{"formula": "3C-silicon carbide", "sg": "F-43m, #216", "case": "Co at the Si position, polytype 3C, defect charge 0, total spin 1/2, point group close to Cs", "xc": "DD-PBE0 on HSE06 geometries", "net spin magnetization summed over all C sites [electrons]": -0.10, "net spin magnetization summed over all Co sites [electrons]": 1.02, "net spin magnetization summed over all Si sites [electrons]": 0.08}